Simulation summary

At the HSE06 hybrid DFT level, MnCu5 (space group No. 65) shows a computed band-gap energy of 0.00 eV. According to DFT-LDA, La6Tl4AlGa (space group C2/m) (remark: doubtful: it includes the strain energy of another functional's geometry) has a mixing enthalpy with respect to P-3m1 La3Tl2Ga and P-3m1 La3Tl2Al of -0.586 meV atom⁻¹. According to r2SCAN meta-GGA, SrGe2S3 (space group P-3m1) has a conduction-band effective mass of 0.26 m₀. According to GGA-PBEsol, ordered In0.4Al0.6N (space group No. 166) has a computed band-gap energy of 2.25 eV. At the PBEsol+U level, paramontroseite VO2 (+2.4% biaxial strain in (010), no Poisson relaxation) shows a net magnetic moment μ of 0.33 μB/atom. According to GGA-PBEsol, SrBeSbH (space group No. 156) has a maximum zone-centre phonon frequency ω_max of the modelled cell of 1462 cm^-1. At the DFT-LDA level, TaSe2 (space group No. 166) shows a density of states within about 0.4 eV of the Fermi energy of 0.478 states/eV per atom. According to DFT-LDA, PdPtS4 (space group No. 10) (remark: doubtful: it includes the strain energy of another functional's geometry) has a mixing enthalpy with respect to P-3m1 PdS2 and P-3m1 PtS2 of 9.098 meV atom⁻¹. At the HSE06 hybrid DFT level, KRbSr2Bi2 (space group P4mm) shows a maximum zone-centre phonon frequency ω_max of the modelled cell of 145.5 cm^-1 and a mixing enthalpy with respect to P4/nmm RbSrBi and P4/nmm KSrBi of 1.134 meV atom⁻¹. At the GGA-PBEsol level, SrCaAu2Ga2 (space group No. 164) (-0.75% uniaxial deformation along [1-100]) shows an atomic volume of 22.4 A^3/atom. According to r2SCAN+D3(BJ)-ATM, Na2SnF6 (space group No. 162) (remark: without LO-TO splitting) has a highest-frequency Γ mode without LO–TO splitting of 576 cm^-1. At the HSE06 hybrid DFT level, BiAuOSe (space group No. 67) (keeping the YAuOSe lattice) shows a computed smallest valence-to-conduction band gap at the same k-point of 0.777 eV. According to GGA-PBEsol, Zr2Nb2AlGa (space group No. 63) has a computed band-gap energy of 0.00 eV. According to HSE06 hybrid DFT, La4Lu3ScO12 (space group No. 2) has a maximum zone-centre phonon frequency ω_max of the modelled cell of 646.6 cm^-1 and a mixing enthalpy with respect to Pnma LaLuO3 and Pnma LaScO3 of 6.697 meV atom⁻¹. According to SevenNet-0 (machine-learned potential), CoAg2Cu (space group No. 123) has a bulk modulus K of 99 GPa. According to GGA-PBEsol, YTaAs (space group I4/mmm) (+1.5% biaxial strain in the (001) plane) has an atomic volume of 20.3 A^3/atom. At the MS1 level, ZrVSn (space group No. 139) shows a ΔE_f of -0.41 eV atom⁻¹. At the r2SCAN meta-GGA level, LaCo5Al2 (space group No. 139) shows an atomic volume of 13.4 A^3/atom. At the SevenNet-l3i5 (machine-learned potential) level, Ba2TiS2Te2 (space group I4/mmm) shows an atomic volume of 30.1 A^3/atom. According to PET-OMat-S (machine-learned potential), SrEuAu2P2 (space group No. 44) has a ΔE_f of -0.93 eV atom⁻¹. At the PET-OMAD-S (machine-learned potential) level, NbTaRuC (space group No. 187) (remark: without LO-TO splitting) shows a highest-frequency Γ mode without LO–TO splitting of 675 cm^-1. According to PET-OMAD-S (machine-learned potential), Mg3PtZn3Ge2 (space group No. 189) has a lowest q = 0 optical phonon frequency ν_opt (minus sign if imaginary) of 51.48 cm^-1. According to r2SCAN+D3(BJ), ordered Cd0.75Hg0.25O (space group No. 10) has a density of states within about 0.4 eV of the Fermi energy of 0.149 states/eV per atom, a maximum zone-centre phonon frequency ω_max of the modelled cell of 412.3 cm^-1 and a mixing enthalpy with respect to Pnma HgO and Pnma CdO of 42.78 meV atom⁻¹. According to HSE06 hybrid DFT, Cd2HgTe3 (space group P-4m2) has a computed smallest valence-to-conduction band gap at the same k-point of 0.918 eV.